DFT results

Cl substituting for Te in Zr2N2Te (P63/mmc) (1 in 6) was studied in HSEsol, where its density of states N(E) averaged over approximately EF ± 0.4 eV equals 0.083 states/eV per atom. Within r2SCAN+SOC, Sc5Sb4Se (I4/m) is found to have a density of states N(E) averaged over approximately EF ± 0.4 eV of 0.326 states/eV per atom. Within HSE06, an Au-for-Si substitution (Au(Si)) in tetragonal Nb3Si2 (P4/mbm) (1 of 12 replaced) is found to have a density of states N(E) averaged over approximately EF ± 0.4 eV of 0.384 states/eV per atom. orthorhombic RhAgCu5Al (Pmm2) was studied in GGA-PBEsol, where its density of states N(E) averaged over approximately EF ± 0.4 eV equals 0.464 states/eV per atom. Within HSE06, a neutral Zr vacancy (V(Zr)) in tetragonal ZrZnGa2 (P4/mmm) (supercell of 32 atoms) is found to have a density of states N(E) averaged over approximately EF ± 0.4 eV of 0.259 states/eV per atom. monoclinic Pt4CuAl3 (C2/m) was studied in r2SCAN+SOC, where its density of states N(E) averaged over approximately EF ± 0.4 eV equals 0.228 states/eV per atom. Within HSE06, triclinic Sc5O2 (P-1) is found to have a density of states N(E) averaged over approximately EF ± 0.4 eV of 0.685 states/eV per atom. A neutral Ag vacancy (V(Ag)) (site 3 of 3) in monoclinic Ag5Al3 (C2/m) (supercell of 24 atoms) was studied in r²SCAN, where its density of states N(E) averaged over approximately EF ± 0.4 eV equals 0.252 states/eV per atom.